## Zr2V3Pt (P63/mmc), (10-10) surface, 4.4 Å film
MACE-MPA-0 (machine-learned potential) results
surface energy σ: 1.90 J/m²

## BaScSi (P4/nmm), (100) surface, 4.8 Å film
hybrid DFT (HSE06) results
remark: doubtful: it includes the strain energy of another functional's geometry
surface energy σ: 0.73 J/m²

## Zr-Ga-Al compound ZrGa2Al (I-4m2, #119), (100) face, 7.7 Å thick
r²SCAN+SOC results
surface energy σ: 1.64 J/m²

## Np-Al compound NpAl4 (Imma, #74), (100) face, 6.6 Å thick
SOGGA results
remark: not the ground state; doubtful: it includes the strain energy of another functional's geometry
surface energy σ: 1.68 J/m²

## AmP (Fm-3m), (001) surface, 8.4 Å film
DFT (r2SCAN) results
surface energy σ: 0.81 J/m²

## MoNi3 (Pmmn), (001) surface, 13.2 Å film
DFT (PBEsol) results
surface energy σ: 3.04 J/m²

## AgGaSTe (010) (Cc, #9), 4.2 Å thick
r²SCAN+SOC results
remark: doubtful: it includes the strain energy of another functional's geometry
surface energy σ: 0.26 J/m²

## Hf-Ru-Co-Al compound HfRuCoAl (F-43m, #216), (110) face, 4.3 Å thick
DFT (PBEsol) results
surface energy σ: 2.31 J/m²

## Ir-Cu-Zn compound Ir3CuZn4 (I4/mmm, #139), (100) face, 10.5 Å thick
SG4 results
remark: doubtful: it includes the strain energy of another functional's geometry
surface energy σ: 1.96 J/m²

## HfAsP (100) (P4/nmm, #129), 14.3 Å thick
HISS results
remark: doubtful: it includes the strain energy of another functional's geometry
surface energy σ: 1.50 J/m²

## Ag-Cu compound Ag5Cu3 (C2/m, #12), (100) face, 9.0 Å thick
DFT (PBEsol) results
surface energy σ: 1.40 J/m²

## platinum iron oxide (PtFeO2) (R-3m, #166), (11-20) face, 6.9 Å thick
MACE-MPA-0 (machine-learned potential) results
surface energy σ: 0.85 J/m²

## yttrium aluminum oxide (Y4Al2O) (I4/mmm, #139), (100) face, 11.4 Å thick
DFT (PBEsol) results
surface energy σ: 1.20 J/m²

## In3AsS3 (010) (Cm, #8), 8.1 Å thick
DFT (r2SCAN) results
surface energy σ: 0.41 J/m²

## wolframite-type InVO4 (P2/c), (001) surface, 7.4 Å film
MACE-MPA-0 (machine-learned potential) results
surface energy σ: 0.84 J/m²

## Rh-Pt-Pd compound RhPt5Pd4 (P4/mmm, #123), (110) face, 7.8 Å thick
DFT (r2SCAN) results
surface energy σ: 1.99 J/m²

## Pt-Cu compound Pt5Cu (Cmmm, #65), (010) face, 5.8 Å thick
BEEF-vdW results
surface energy σ: 1.74 J/m²

## CdHgSSe (11-20) (P3m1, #156), 8.5 Å thick
DFT (LDA) results
surface energy σ: 0.39 J/m²

## Hf2Zr2NbN5 (Imm2), (010) surface, 9.0 Å film
DFT (r2SCAN) results
surface energy σ: 1.52 J/m²

## beryllium zinc telluride (BeZnTe2) (P3m1, #156), (11-20) face, 10.3 Å thick
r²SCAN+rVV10 results
surface energy σ: 0.41 J/m²

## Hf2RuGe2 (P4/mbm), (100) surface, 12.8 Å film
SevenNet-0 (machine-learned potential) results
surface energy σ: 1.63 J/m²

## silver indium sulfide (AgInS2) (Pmn2_1, #31), (100) face, 8.2 Å thick
PBEsol+D3(BJ) results
remark: doubtful: it includes the strain energy of another functional's geometry
surface energy σ: 0.57 J/m²

## Mg-Y-Pt compound MgYPt2 (Fm-3m, #225), (110) face, 4.7 Å thick
mBEEF results
remark: doubtful: it includes the strain energy of another functional's geometry
surface energy σ: 0.99 J/m²

## scandium bismuth sulfide (ScBiS2) (C2/c, #15), (010) face, 3.6 Å thick
hybrid DFT (HSE06) results
remark: doubtful: it includes the strain energy of another functional's geometry
surface energy σ: 0.53 J/m²